- low-density amorphous structure of InGaZnO4 at 5.53 grams per cubic centimetre, O atom (bonded to 4 In; 3.57 Å from the defect) at an O vacancy holding one H (charge -1; as H on metal; the missing O was bonded to 1 In and 2 Zn; nearest metals Zn at 1.2 Å, In at 1.9 Å, Zn at 2.1 Å, Ga at 3.1 Å and Zn at 3.7 Å): LAK on r2SCAN geometries (remark: such values missed their lab check; a learned potential made the glass; metals trap two of the electrons, and in HSE06 such forms are almost never as stable as charge +1; includes a lasting rearrangement of the glass) nuclear quadrupole coupling constant C_Q of ¹⁷O -3.21 MHz
- non-crystalline In–Ga–Zn oxide with [In]:[Ga]:[Zn] = 2:2:1, O atom (bonded to 1 In and 2 Ga at 1.83 to 2.16 Å), defect-free, melt-quenched sample 6: LAK on r2SCAN geometries (remark: such values missed their lab check; a learned potential made the glass) nuclear quadrupole coupling constant C_Q of ¹⁷O 3.53 MHz
- amorphous In-Zn oxide (In:Zn = 1:3), O atom (bonded to 3 In and 1 Zn at 1.93 to 2.33 Å), defect-free, quenched sample 3: LAK on r2SCAN geometries (remark: such values missed their lab check; a learned potential made the glass; the sign means little, as η is near 1) nuclear quadrupole coupling constant C_Q of ¹⁷O 3.21 MHz
- non-crystalline In–Ga–Zn oxide with [In]:[Ga]:[Zn] = 2:1:1, O atom (bonded to 1 In, 1 Ga and 1 Zn; 3.99 Å from the defect) at interstitial H (charge +1; as a hydroxyl; nearest metals In at 2.6 Å, Ga at 2.6 Å, In at 2.6 Å, Ga at 2.6 Å and In at 2.9 Å): LAK on r2SCAN geometries (remark: such values missed their lab check; a learned potential made the glass; includes a lasting rearrangement of the glass; the sign means little, as η is near 1) nuclear quadrupole coupling constant C_Q of ¹⁷O -4.85 MHz